{"compound": "V11Fe", "space_group": "Immm", "method": "DFT (PBEsol)", "average volume per atom [Å3/atom]": 12.6}
{"compound": "Ti2Co3Si", "space_group": "P63/mmc", "system": "(10-10) surface, 8.3 Å film", "method": "r2SCAN+rVV10", "remark": "doubtful: it includes the strain energy of another functional's geometry", "surface energy σ [J/m^2]": 3.17}
{"compound": "CaPd4Ge2", "space_group": "P42/mnm", "method": "hybrid DFT (HSE06)", "remark": "doubtful: it includes the strain energy of another functional's geometry", "formation energy per atom [eV atom⁻¹]": -0.78}
{"compound": "Co3In2O8", "space_group": "C2/m", "method": "PET-OMat-S (machine-learned potential)", "softest optical mode frequency at q = 0 (negative if unstable) [1/cm]": -104.6}
{"compound": "BaNb4O6", "space_group": "Cmmm", "system": "P substituting for O (4-fold site), 1 in 18", "method": "hybrid DFT (HSE06)", "remark": "doubtful: it includes the strain energy of another functional's geometry", "substitutional energy [eV]": 6.51}
{"compound": "Pd2Sn", "space_group": "P-62m", "method": "DFT-LDA", "average DOS within approximately ±0.4 eV of the Fermi level [states/eV per atom]": 0.302}
{"compound": "Mg2V2O7", "space_group": "C2/m", "system": "(110) surface, 15.1 Å film", "method": "DFT (r2SCAN)", "E_vac − E_VBM [eV]": 7.78}
{"compound": "YCdGa", "space_group": "Cmcm", "method": "DFT (r2SCAN)", "lattice parameter a [Å]": 4.602, "b lattice parameter [Å]": 7.986, "unit-cell parameter c [Å]": 7.298, "ρ [g/cm3]": 6.711, "average distance from each atom to its closest neighbor [Å]": 2.847, "mean nearest-neighbour (NN) distance of gallium for a coordination number of 3 [Å]": 2.660}
{"compound": "PtSbAs(001) surface", "space_group": "P21/c", "system": "12.5 Å thick film", "method": "r2SCAN+SOC", "calculated E_gap [eV]": 0.00}
{"compound": "Pb2SeTe", "space_group": "C2/m", "method": "hybrid DFT (HSE06)", "average volume per atom [Å3/atom]": 32.0}
{"compound": "ZrCuGe", "space_group": "P4/nmm", "system": "(001) surface, 13.3 Å film", "method": "hybrid DFT (HSE06)", "work function φ [eV]": 3.03}
{"compound": "PtAu3In2", "space_group": "C2/m", "system": "neutral Au vacancy (12-fold site), 36-atom cell", "method": "DFT (PBEsol)", "average displacement of first-nearest-neighbor atoms away from the defect site [Å]": -0.108, "greatest distance moved by any host atom [Å]": 0.514}